First-principles data

Within r2SCAN, VCrH₂ (space group R3̄m) (no spin) is found to have a shear modulus of 40 GPa and a Young's modulus of 114 GPa. Within PBE, Al₃P₃N₈ (space group R3̄m) is found to have a shear modulus of 234.5 GPa and a Young's modulus of 543 GPa. Within r2SCAN+rVV10, Pb₂ThKrO₄ (space group P4/mmm) is found to have a shear modulus of 20 GPa and a Young's modulus of 48 GPa. RbNaCrO4 (space group P-3) was studied in r2SCAN, where its shear modulus equals 8.9 GPa and its Young's modulus equals 24 GPa. BaAlBO4 (space group R3c) was studied in r2SCAN, where its shear modulus equals 60.7 GPa and its Young's modulus equals 153 GPa. Ca₂Sb (space group I4/mmm) was studied in r2SCAN+rVV10, where its shear modulus equals 30 GPa and its Young's modulus equals 72 GPa. TlLuS₂ (space group R3̄m) was studied in r2SCAN+rVV10, where its shear modulus equals 33 GPa and its Young's modulus equals 82 GPa. Within r2SCAN, CrH₂IO₆ (space group P1) is found to have a shear modulus of 84.9 GPa and a Young's modulus of 194 GPa.